First-principles data

| Formula | Symmetry | System | Method | Remark | Result |
|---|---|---|---|---|---|
| cubic Co | Fm-3m, No. 225 | unsupported 1.1-nm-thick nanosheet with (110) faces, made, 9-atomic-layer-thick film | GGA-PBEsol | a lower magnetic state may have been missed | largest local magnetic moment on any atom 1.82 μB; algebraically smallest magnetic moment on any atom (largest moment defined as positive) 1.60 μB; net total of the atom-resolved magnetic moments (9-atom cell) 14.98 μB |
| cubic HfN | Fm-3m, No. 225 | unsupported 0.39-nm-thick nanosheet with (111) faces, made, 3-layer slab, Hf-terminated on both sides | RPBE on rescaled r²SCAN geometries | - | largest local magnetic moment on any atom 0.24 μB; algebraically smallest magnetic moment on any atom (largest moment defined as positive) 0.00 μB; net total of the atom-resolved magnetic moments (3-atom cell) 0.48 μB |
| cubic LiF | Fm-3m, No. 225 | cleavage along the (111) plane, cleavage between adjacent Li and F planes spaced 1.15 Å apart | r²SCAN | - | largest site magnetic moment with the two halves pulled rigidly apart by 2.6 Å 0.26 μB; largest site magnetic moment with the two halves pulled rigidly apart by 3.6 Å 0.34 μB |
| tetragonal W<sub>2</sub>N | I4<sub>1</sub>/amd, No. 141 | free-standing [001] NW (diameter 0.59 nm), wire stoichiometry W<sub>12</sub>N<sub>6</sub>, 18 atoms in the 1D unit cell | RPBE on rescaled r²SCAN geometries | functionals differ widely on its moments | largest local magnetic moment on any atom 0.00 μB |
| VAl3 | I4/mmm | cleavage on the (100) plane, D022 structure, cut between atomic planes 1.87 Å apart, with V and Al outermost on both sides | r²SCAN | r2SCAN probably overstates the clean faces' magnetism | largest site magnetic moment with the two halves pulled rigidly apart by 2.6 Å 1.74 μB; largest site magnetic moment with the two halves pulled rigidly apart by 3.6 Å 1.72 μB; largest local moment μ<sub>max</sub> in the unrelaxed, widely separated halves 1.70 μB |
| hexagonal WC | P-6m2, No. 187 | free-standing [2-1-10] NW (diameter 1.86 nm), wire stoichiometry W<sub>38</sub>C<sub>38</sub>, 76 atoms in the 1D unit cell | RPBE on rescaled r²SCAN geometries | - | largest local magnetic moment on any atom 0.40 μB; algebraically smallest magnetic moment on any atom (largest moment defined as positive) -0.25 μB; net total of the atom-resolved magnetic moments (76-atom cell) 0.35 μB |
| cubic AlN | F-43m, No. 216 | cleavage along the (111) plane, cleavage between adjacent Al and N planes spaced 1.89 Å apart | r²SCAN | - | largest site magnetic moment with the two halves pulled rigidly apart by 1.9 Å 0.35 μB; largest site magnetic moment with the two halves pulled rigidly apart by 2.6 Å 0.42 μB; largest site magnetic moment with the two halves pulled rigidly apart by 3.6 Å 0.44 μB |
| cubic CoSi | P2<sub>1</sub>3, No. 198 | unsupported 0.62-nm-thick nanosheet with (110) faces, made, N = 12 layers, Si-terminated both sides, cleaved 0.58 Å above the next mixed Co/Si layer, Cl coverage 3.7 nm⁻² (ordered, top face only) | RPBE on rescaled r²SCAN geometries | functionals differ widely on its moments | largest local magnetic moment on any atom 0.46 μB; algebraically smallest magnetic moment on any atom (largest moment defined as positive) -0.01 μB; net total of the atom-resolved magnetic moments (17-atom cell) 1.47 μB |
| tetragonal MoSi<sub>2</sub> | I4/mmm, No. 139 | cleavage fracture on a (001) plane decorated with Co_Mo substitutional defects, C11b structure with 2.44 Co atoms per nm² (equivalently 1 per 4 2D primitive cells), neutral cell, separation between planes 1.33 Å apart, both cleavage faces terminated by Si | r²SCAN | - | largest site magnetic moment with the two halves pulled rigidly apart by 2.2 Å 1.37 μB; largest local moment μ<sub>max</sub> in the unrelaxed, widely separated halves 1.43 μB |
| tetragonal NbAs | I4<sub>1</sub>md, No. 109 | unsupported 0.69-nm-thick nanosheet with (100) faces, made, 4-atomic-layer-thick film | RPBE on rescaled r²SCAN geometries | functionals differ widely on its moments | largest local magnetic moment on any atom 0.06 μB; algebraically smallest magnetic moment on any atom (largest moment defined as positive) 0.00 μB; net total of the atom-resolved magnetic moments (16-atom cell) 0.28 μB |
| cubic OsSi | Pm-3m, No. 221 | free-standing [100] NW (diameter 0.57 nm), wire stoichiometry Os<sub>3</sub>Si<sub>3</sub>, 6 atoms in the 1D unit cell | PBEsol on rescaled r²SCAN geometries | functionals differ widely on its moments; its moments gain little, and may vanish with more k-points | largest local magnetic moment on any atom 0.00 μB |
| tetragonal Al<sub>3</sub>Ti | I4/mmm, No. 139 | free-standing [110] NW (diameter 0.94 nm), Al3Ti-type (D022), 24 atoms per axial period, composition Al<sub>18</sub>Ti<sub>6</sub> | r²SCAN | magnetic here, unlike the bulk, perhaps spuriously; another spin state competes | largest local magnetic moment on any atom 1.20 μB; algebraically smallest magnetic moment on any atom (largest moment defined as positive) -0.01 μB; net total of the atom-resolved magnetic moments (24-atom cell) 5.03 μB |
| hexagonal Ru | P6<sub>3</sub>/mmc, No. 194 | unsupported 0.68-nm-thick nanosheet with (11-20) faces, made, 5 atomic planes, ordered array of 5 O adatoms per nm² on the upper surface | r²SCAN | magnetic here, unlike the bulk, perhaps spuriously; functionals differ widely on its moments | largest local magnetic moment on any atom 1.02 μB; algebraically smallest magnetic moment on any atom (largest moment defined as positive) -0.62 μB; net total of the atom-resolved magnetic moments (11-atom cell) 0.71 μB |
| tetragonal Os<sub>2</sub>Al<sub>3</sub> | I4/mmm, No. 139 | unsupported 3.09-nm-thick nanosheet with (101) faces, made, 51 atomic planes, both surfaces truncated at the Al plane 0.59 Å above the next Al plane | RPBE on rescaled r²SCAN geometries | functionals differ widely on its moments | largest local magnetic moment on any atom 0.19 μB; algebraically smallest magnetic moment on any atom (largest moment defined as positive) 0.00 μB; net total of the atom-resolved magnetic moments (51-atom cell) 0.48 μB |
| Al3Zr | I4/mmm | free-standing 0.47 nm diameter [100] nanowire, D023 structure, 4 atoms per repeat, as Al3Zr | PBEsol on rescaled r²SCAN geometries | functionals differ widely on its moments | largest local magnetic moment on any atom 0.00 μB |
| cubic SrO | Fm-3m, No. 225 | cleavage along the (111) plane, cleavage between adjacent Sr and O planes spaced 1.49 Å apart | r²SCAN | - | largest site magnetic moment with the two halves pulled rigidly apart by 1.9 Å 0.42 μB; largest site magnetic moment with the two halves pulled rigidly apart by 2.6 Å 0.60 μB; largest site magnetic moment with the two halves pulled rigidly apart by 3.6 Å 0.71 μB |
| cubic C | Fd-3m, No. 227 | cleavage along the (310) plane, atoms of one plane partitioned between the two half-crystals | r²SCAN | this cut was chosen for its relaxed work, and a flat one may break fewer bonds | largest site magnetic moment with the two halves pulled rigidly apart by 0.8 Å 0.34 μB; largest site magnetic moment with the two halves pulled rigidly apart by 1.4 Å 0.34 μB; largest site magnetic moment with the two halves pulled rigidly apart by 1.9 Å 0.71 μB; largest site magnetic moment with the two halves pulled rigidly apart by 2.6 Å 0.72 μB; largest site magnetic moment with the two halves pulled rigidly apart by 3.6 Å 0.72 μB; largest local moment μ<sub>max</sub> in the unrelaxed, widely separated halves 0.69 μB |
| cubic Ni | Fm-3m, No. 225 | unsupported 1.4-nm-thick nanosheet with (111) faces, made, 7-atomic-layer-thick film | GGA-PBEsol | - | largest local magnetic moment on any atom 0.66 μB; algebraically smallest magnetic moment on any atom (largest moment defined as positive) 0.61 μB; net total of the atom-resolved magnetic moments (7-atom cell) 4.49 μB |
| Ti | P63/mmc | free-standing 0.78 nm diameter [10-10] nanowire, 14 atoms per repeat | RPBE on rescaled r²SCAN geometries | partly reconstructed from the ideal cut; a lower magnetic state may have been missed; functionals differ widely on its moments | largest local magnetic moment on any atom 0.12 μB; algebraically smallest magnetic moment on any atom (largest moment defined as positive) -0.04 μB; net total of the atom-resolved magnetic moments (14-atom cell) 0.17 μB |